First-principles data

crystal	space group	theory	mean distance from the Hf site to its 10 nearest neighbours [Å]
TiHfMoSi6	P2	DFT-r2SCAN	2.714